{"formula": "Ag2La3Si4Zn2", "sg": "Immm, No. 71", "case": "(112) surface plane", "xc": "r2SCAN", "workfunction [eV]": 3.5}
{"formula": "NiO24P6V4", "sg": "P-1, No. 2", "xc": "r2SCAN+U", "ρ_calc [g/cc]": 3.47, "energy above the lowest-energy combination of other phases [meV atom⁻¹]": 43}
{"formula": "Zr4GeTe5", "sg": "C2/m", "xc": "the Boltzmann equation for a metal (on r2SCAN's electron-phonon coupling, with PBEsol's spin-orbit correction)", "electronic mean free path ℓ at T = 300 K from r²SCAN, with any spin–orbit coupling correction included [nm]": 3.8, "phonon-limited electrical resistivity at 300 K (r2SCAN, including any spin-orbit correction) [μΩ-cm]": 88.80, "300 K resistivity of 8-nm-wide square nanowires from r2SCAN, corrected for spin-orbit interaction where applicable [μΩ-cm]": 76.8, "electron transport relaxation time τ_tr at 300 K (Drude model, r2SCAN, incl. any SOC correction) [fs]": 8.2, "maximum-to-minimum directional resistivity ratio": 4.48, "ρ_el-ph (T = 300 K, lowest-resistivity direction) [μΩ-cm]": 60.12}
{"formula": "N4TiY3", "sg": "Cmmm, No. 65", "xc": "r2SCAN", "volume [Å3/atom]": 13}
{"formula": "Pd6Y3Zn2", "sg": "Im-3m, No. 229", "xc": "r2SCAN", "ΔH_f [eV per atom]": -0.8}
{"formula": "ordered Mg0.75Zn0.25S", "sg": "P-43m, No. 215", "case": "temperature: 300, grain: 20, mass of: Mg, mass: 65.4", "xc": "Boltzmann equation in r2SCAN, with Mg's mass set to 65.4", "r2SCAN Boltzmann-transport lattice thermal conductivity κ_lat at 300 K, averaged over x, y and z, with the mass of one element artificially changed [W/m-K]": 24.53, "lattice thermal conductivity along the most conductive direction at 300 K (BTE, r2SCAN, atomic mass of one element changed) [W/m-K]": 24.53, "r2SCAN BTE phonon thermal conductivity κ_ph in the direction of poorest heat conduction at 300 K, with one element assigned a different mass [W/m-K]": 24.53, "κ_L,max/κ_L,min at 300 K (r²SCAN, BTE, mass of one element modified)": 1.00, "direction-averaged κ_L at 300 K without isotope scattering (r2SCAN phonon BTE, modified atomic mass for one element) [W/m-K]": 26.48, "r²SCAN BTE mode-averaged phonon linewidth normalized by frequency at 300 K with mass substitution on one element [%]": 1.46}
{"formula": "GdCu6O8Cl", "sg": "Fm-3m", "xc": "r2SCAN", "ΔH_f [eV per atom]": -1.2}
{"formula": "Ce7O16Zr", "sg": "P4/mmm, No. 123", "xc": "r2SCAN", "net magnetic moment μ [μ_B/atom]": 0.0}
{"formula": "CaGeMgO4 olivine", "xc": "r2SCAN", "ΔH_f [eV per atom]": -2.7}
{"formula": "Ge2LaRu", "sg": "P21/m, No. 11", "xc": "r2SCAN", "volume [Å3/atom]": 21}
{"formula": "wurtzite-derived MoN4Zn3", "xc": "BSE on r2SCAN", "N K-edge XLD [Mb]": 1.34, "E_CBM − E_peak for the first N K-edge XANES peak (BSE) [eV]": 1.0}
{"formula": "BaGa2Se6Si", "sg": "P1, No. 1", "xc": "r2SCAN", "incompressibility [GPa]": 30}
{"formula": "CaCrO7P2", "sg": "P-1, No. 2", "xc": "r2SCAN+U", "ρ_calc [g/cc]": 3.37, "energy above the lowest-energy combination of other phases [meV atom⁻¹]": 15}
{"formula": "Fe8In2Sn", "sg": "C2/m", "case": "(112) surface", "xc": "r2SCAN", "workfunction [eV]": 4.5}
{"formula": "Ru5Ir", "sg": "P-62m", "xc": "r2SCAN+rVV10, for the best-conducting or the mean polarisation", "energy of the first plasmon for the polarisation of highest conductivity or averaged over polarisations [eV]": 10.33}
{"formula": "CaCuFS", "sg": "P4/nmm, No. 129", "xc": "PBEsol, with HSE06's band energies", "n-type weighted mobility μ_n(m_d*/m_0)^(3/2) [cm² V⁻¹ s⁻¹]": 19, "electron mobility μ_e in the [001] direction [cm² V⁻¹ s⁻¹]": 69}
{"formula": "C2Zr3", "sg": "R-3m, No. 166", "xc": "r2SCAN+rVV10", "hyperbolic bandwidth [eV]": 0.00, "metric chroma (C*)": 0.0, "lightness in CIE L*a*b* colour space": 72, "CIELAB a*": 0.00, "CIELAB b*": 0.0, "smallest eigenvalue of the plasma frequency tensor [eV]": 1.60}
{"formula": "La2PSi", "sg": "Cmcm, No. 63", "xc": "HSE06", "remark": "the crystal is unstable", "negative of the reaction energy with ice [eV per molecule]": 3.57}
{"formula": "HoOsSc", "sg": "P-62m, No. 189", "xc": "r2SCAN", "volume [Å3/atom]": 21}
{"formula": "fluorite-type AuGa2", "xc": "r2SCAN", "ΔH_f [eV per atom]": -0.2}
{"formula": "Ba2Zn2Ge3", "sg": "C2/m", "xc": "Meep, on r2SCAN", "wire-grid polarisation extinction ratio for 193 nm light [dB]": 9.3, "optical transmission through the wire-grid polarizer (WGP) at 193 nm [%]": 25}
{"formula": "Ce6O12Sc", "sg": "R-3, No. 148", "case": "(0001) surface plane", "xc": "r2SCAN", "surface energy per unit area [J m⁻²]": 0.9}
{"formula": "Hf3O8Sn", "sg": "P1, No. 1", "case": "temperature: 300", "xc": "Boltzmann equation in r2SCAN", "avg. lattice thermal conductivity (LTC) at 300 K with the r2SCAN meta-GGA [W/m-K]": 6.79, "minimum principal component of κ_ph(300 K) from the BTE at the r²SCAN level [W/m-K]": 5.88, "κ_L,max/κ_L,min at 300 K (r2SCAN, BTE)": 1.25, "average phonon linewidth-to-frequency ratio at 300 K from the Boltzmann transport equation with r2SCAN [%]": 1.71, "off-diagonal share of the lattice thermal conductivity at 300 K from r2SCAN Boltzmann transport [%]": 4.77}
{"formula": "LiLuO8W2", "sg": "P2/c, No. 13", "case": "(011) surface plane", "xc": "r2SCAN+rVV10", "surface energy per unit area [J m⁻²]": 0.9}
{"formula": "Zr2TiN3", "sg": "Immm", "xc": "anisotropic Eliashberg theory in PBEsol", "superconducting transition temperature from anisotropic Eliashberg theory [K]": 11.5}
{"formula": "CoScSn", "sg": "Pnma, No. 62", "xc": "r2SCAN, for the best-conducting or the mean polarisation", "remark": "above a zero of ε1 at 0.35 eV that is too damped to count", "energy of the first plasmon for the polarisation of highest conductivity or averaged over polarisations [eV]": 15.42}
{"formula": "In4Li3Y", "sg": "R-3m, No. 166", "case": "(10-11) surface plane", "xc": "r2SCAN+rVV10", "remark": "perhaps lowered by a distortion", "surface energy per unit area [J m⁻²]": 0.9}
{"formula": "AlNaSe4Sn", "sg": "I-4, No. 82", "xc": "HSE06", "calculated band gap [eV]": 3.1}
{"formula": "AsS3Sb", "sg": "Pnma, No. 62", "experimental value": "AsS3Sb (amorphous): optical gap = 1.93 eV (film, 298 K, indirect allowed Tauc fit, as-prepared, optical transmission)", "xc": "QSGW with the vertex", "fundamental gap from vertex-corrected quasiparticle self-consistent GW [eV]": 1.27, "E_g^dir (QSGW + vertex) [eV]": 1.27}
{"formula": "iseite (Mn2Mo3O8)", "xc": "r2SCAN", "cutoff MFP giving half of the total lattice thermal conductivity at 300 K by the BTE with the r2SCAN meta-GGA [nm]": 71.8, "Γ_4ph/Γ_total of heat-carrying phonons at 300 K (r2SCAN, BTE) [%]": 2.9}
{"formula": "AlSb2Ti5", "sg": "I4/mcm, No. 140", "case": "(112) surface plane", "xc": "r2SCAN", "surface energy per unit area [J m⁻²]": 1.8}
{"formula": "CO5Ti4", "sg": "C2/m, No. 12", "xc": "r2SCAN+rVV10", "ρ_calc [g/cc]": 4.39, "energy above the lowest-energy combination of other phases [meV atom⁻¹]": 56, "energy of cohesion [eV per atom]": 6.96, "total density of states (TDOS) at E_F [per eV per atom]": 0.40}